Calculated properties

compound, space group, system, theory, electron work function [eV]
Zr2ZnC, -, "(001) film, about 9 Å thick (on the ordered crystal's own axes), with Cd for the outermost Zn", SG4, 3.84
Y4RhNi, C2/c, "(001) surface, 10.1 Å film", r²SCAN, 2.94
PtRh2Ir, P4/mmm, "(110) surface, thickness t = 5.7 Å", HSEsol+SOC, 5.39
ScRhCu2, I4/mmm, "(100) surface, 3.7 Å film", HSE06, 3.28
Nb2CuC, P63/mmc, "(11-20) surface, 6.2 Å film", r²SCAN+SOC, 3.28
PtFr2H2, I4/mmm, "(100) surface, thickness t = 6.6 Å", PBEsol, 2.47
WNbSi2C4, P3m1, "(11-20) surface, thickness t = 7.8 Å", r²SCAN+SOC, 4.19
MoSi2-type AlAu2, I4/mmm, "(100) surface, thickness t = 8.3 Å", HISS, 4.56